First-principles data

Mo3N4Ta, (10-10)-cut slab, about 7 Å thick, with As for the outermost N; DFT (PBEsol); mean NN distance: 2.201 angstrom; vertical height h between the lowest and highest atoms: 8.597 angstrom; distance from a substituted site to the nearest host atom in the film: 2.653 angstrom
monoclinic CdHg2S4Zn(010) surface (space group Cm), 8.2 Å film; DFT (PBE); mean NN distance: 2.418 angstrom; separation of the film's two opposite outermost atomic planes: 6.749 angstrom; smallest interatomic separation: 2.288 angstrom
Nb3Se8Ta, nanosheet; DFT (PBEsol); mean NN distance: 2.580 angstrom; vertical height h between the lowest and highest atoms: 3.408 angstrom; unit-cell parameter a: 6.846 angstrom; average distance d_avg from Ta to the 6 nearest atoms: 2.581 angstrom; average distance d_avg from Nb to the 6 nearest atoms: 2.590 angstrom
rhombohedral silver indium ditelluride(11-20) surface (space group R-3m), 8.4 Å film; DFT (PBEsol); mean NN distance: 2.813 angstrom; separation of the film's two opposite outermost atomic planes: 6.471 angstrom; smallest interatomic separation: 2.784 angstrom
BiSbSTe2 (space group C2/m), sheet, 2 layers; PBE+D3(BJ); mean NN distance: 2.951 angstrom; vertical height h between the lowest and highest atoms: 16.76 angstrom; mean spacing of neighbouring layers: 9.777 angstrom
beta-cuprous chloride(10-10) surface, 6.6 Å film; DFT (PBE); mean NN distance: 2.270 angstrom; separation of the film's two opposite outermost atomic planes: 3.859 angstrom; smallest interatomic separation: 2.225 angstrom
Bi2Sb2SeTe5 (space group C2/m), sheet, 2 layers; PBE+D3(BJ); mean NN distance: 3.017 angstrom; vertical height h between the lowest and highest atoms: 17.43 angstrom; mean spacing of neighbouring layers: 10.02 angstrom
SnPtS2Se2 (space group Pm), sheet, 2 layers; PBE+D3(BJ); mean NN distance: 2.480 angstrom; vertical height h between the lowest and highest atoms: 8.316 angstrom; mean spacing of neighbouring layers: 5.391 angstrom
orthorhombic LaNiSiZn(100) surface (space group Cmmm), 8.3 Å film; DFT (PBE); mean NN distance: 2.543 angstrom; separation of the film's two opposite outermost atomic planes: 6.647 angstrom; smallest interatomic separation: 2.314 angstrom
trigonal Ge2PbSi(11-20) surface (space group P3m1), 8.3 Å film; DFT (PBEsol); mean NN distance: 2.469 angstrom; separation of the film's two opposite outermost atomic planes: 7.029 angstrom; smallest interatomic separation: 2.352 angstrom
rhombohedral C2GeSi(11-20) surface (space group R3m), 4.8 Å film; DFT (PBE); mean NN distance: 1.677 angstrom; separation of the film's two opposite outermost atomic planes: 3.912 angstrom; smallest interatomic separation: 1.341 angstrom
rutile magnesium difluoride(100) surface (space group P4_2/mnm), 11.7 Å film; DFT (PBE); mean NN distance: 1.977 angstrom; separation of the film's two opposite outermost atomic planes: 11.39 angstrom; smallest interatomic separation: 1.918 angstrom
rhombohedral Ga2SeTe (space group R3m), nanosheet, 2 layers; PBE+D3(BJ); mean NN distance: 2.513 angstrom; vertical height h between the lowest and highest atoms: 12.98 angstrom; mean spacing of neighbouring layers: 8.077 angstrom
tetragonal O2PbSn (space group P4/nmm), nanosheet, 2 layers; PBE+D3(BJ); mean NN distance: 2.280 angstrom; vertical height h between the lowest and highest atoms: 7.499 angstrom; mean spacing of neighbouring layers: 5.176 angstrom
orthorhombic C3TiZr2(001) surface (space group Immm), 19.5 Å film; DFT (PBE); mean NN distance: 2.234 angstrom; separation of the film's two opposite outermost atomic planes: 17.61 angstrom; smallest interatomic separation: 2.147 angstrom
monoclinic CoPdSi2(001) surface (space group P2_1), 4.6 Å film; DFT (PBEsol); mean NN distance: 2.324 angstrom; separation of the film's two opposite outermost atomic planes: 2.942 angstrom; smallest interatomic separation: 2.284 angstrom